Calculated properties

Formula; Symmetry; Functional; Result
Pt2Ni3; I4/mmm; SevenNet-0 (machine-learned potential); "Voigt–Reuss–Hill shear modulus 63.69 GPa; VRH Young's modulus 175.2 GPa; single-crystal elastic constant C11 349.5 GPa; single-crystal elastic constant C12 132.3 GPa; single-crystal elastic constant C13 222.8 GPa; single-crystal elastic constant C33 253.7 GPa"
strontium oxide SrO2; I4/mmm; HSE06+BSE; "lowest direct exciton binding energy 1.705 eV; n(589 nm) with excitonic effects 1.886"